Simulation summary

Within r2SCANh, CuFe(BO3)2 [R-3, #148] is found to have a maximum local magnetic moment of 4.01 Bohr magnetons, a spontaneous magnetization of 0.41 T and an energy advantage of parallel spin alignment over the best alternative arrangement of -138 meV per magnetic atom.
Within the RPA on formation and cohesion (on r2SCAN's orbitals), CaSiP2 [I-42d, #122] is found to have a ΔE_f^RPA of -0.76 eV atom⁻¹ and a RPA cohesive energy of 3.94 eV atom⁻¹.
Within r²SCAN, Pd6GeSb2 [P-62m, #189] is found to have a formation energy per atom of -0.46 eV atom⁻¹.
Within HSE, ilmenite KSbO3 is found to have a computed minimum direct band gap of 4.92 eV.
Within r2SCAN+rVV10, Mn2Te2Se [P-3m1] is found to have a mass density of 6.26 g/cm^3, an energy relative to competing phases of 8 meV atom⁻¹, a cohesive energy per atom of 3.54 eV atom⁻¹ and a density of states at the Fermi level of 0.25 per eV per atom.
Within r²SCAN, Mg6ZnFe17O31N [P1, #1] is found to have a maximum local magnetic moment of 3.84 Bohr magnetons, a spontaneous magnetization of 0.30 T and an energy advantage of parallel spin alignment over the best alternative arrangement of -343 meV per magnetic atom.
KBa2Mn2As3 [Cmcm, #63] was studied in r²SCAN, where its stabilisation energy of spiral magnetic order with respect to the lowest-energy collinear order equals 0.0 meV per magnetic atom, its spin-spiral twist rate q equals 0 ° per nm and its departure from collinearity between the closest mutually rotated neighbouring moments in the spiral equals 0.00 degrees.
Sr3Ti2VN6 [Pmmn] was studied in GGA-PBEsol, where its formation energy per atom equals -1.37 eV atom⁻¹.
Within r²SCAN, TiNiP [Pnma, #62] is found to have an atomic volume of 12.3 Å³/atom.
Within r²SCAN, SnAs4 [I41/a, #88] is found to have a net magnetization of 0.00 μB per atom.
BaNi2Fe2N4 [P21/m, #11] was studied in r²SCAN, where its energy relative to competing phases equals 81 meV atom⁻¹, its cohesive energy per atom equals 4.70 eV atom⁻¹ and its density of states at the Fermi level equals 0.25 per eV per atom.
Within r²SCAN, LiMgHfNbO6 [R3, #146] is found to have a modulus of rigidity of 62 GPa and a Young's modulus of 161 GPa.
Within r²SCAN, Er2Mn3Si [R-3m] is found to have a modulus of rigidity of 55 GPa and a Young's modulus of 131 GPa.
Within r²SCAN, Ba2ScCrN4 [P-1, #2] is found to have a formation energy per atom of -1.21 eV atom⁻¹.
Within r²SCAN, the (01-15) surface of Ca2MnAl3 [R-3m] is found to have a vacuum work function of 3.38 eV.
Fe2PdS4 [Cm, #8] was studied in r2SCAN+rVV10, where its net magnetization equals 0.10 μB per atom.